Computed values

Within CAM-B3LYP, RbCdCl2Br (space group P4/mmm) is found to have a volume of 31 Å³ per atom.

Within rev-vdW-DF2, In2Te (space group #63) is found to have a volume of 32 Å³ per atom.

C7H5BrO2 (space group #4) was studied in r2SCAN+rVV10, where its volume equals 11 Å³ per atom.

NbW3S4Se4 (space group #187) ((0001) biaxial strain, ε = -1%) was studied in rev-vdW-DF2, where its volume equals 19 Å³ per atom.

Within r²SCAN, Mo3Mg (space group #223) is found to have a volume of 16 Å³ per atom.

SnSi3C2Ge2 (space group #8) (at a pressure of 3 GPa) was studied in WC, where its volume equals 16 Å³ per atom.

Within r²SCAN, Cd4SnSiO8 (space group #10) (at a pressure of 1.5 GPa) is found to have a volume of 12 Å³ per atom.

VGaF3 (space group #221) was studied in SevenNet-0 (machine-learned potential), where its volume equals 15 Å³ per atom.

VNi2Si (space group P21/m) (at 10 GPa) was studied in PET-OMAD-S (machine-learned potential), where its volume equals 11 Å³ per atom.

RbKSc2P2O (space group #107) was studied in PBEsol, where its volume equals 22 Å³ per atom.

CdCu2I4 (space group I-42m) was studied in MACE-MPA-0+D3(BJ) (machine-learned potential), where its volume equals 32 Å³ per atom.

W4AlGeC2 (space group P-6m2) was studied in HSE06, where its volume equals 13 Å³ per atom.

Within PET-OMat-S (machine-learned potential), Ag3LaGa2O6 (space group C2/m) (+2% uniaxial strain along [100]) is found to have a volume of 15 Å³ per atom.

RuCuCo2Al4 (space group I4/mmm) was studied in r²SCAN, where its volume equals 12 Å³ per atom.

Within PET-MAD-S 1.6+D3(BJ) (machine-learned potential), Ga7AlSe5S3 (space group #156) ((0001) biaxial strain, ε = +2.25%) is found to have a volume of 24 Å³ per atom.

CdTiTeO6 (space group #162) was studied in SevenNet-l3i5 (machine-learned potential), where its volume equals 14 Å³ per atom.